First-principles data

Formula; Theory; Remark; Result
F-43m InP(111)B on R-3m RbNdSe2(0001); r2SCAN+rVV10; -; "ideal work of separation 0.68 J m⁻²; shortest interfacial contact distance 2.78 Å; interfacial dipole energy 3.29 eV"
P-6m2 MoP(0001) on I-42d CuInS2(101); r2SCAN+rVV10 with HSE06 band edges; this method failed a lab check: a barrier's change between two metals on one substrate; "Schottky barrier height for electrons 0.44 eV; Schottky barrier height for holes 0.75 eV"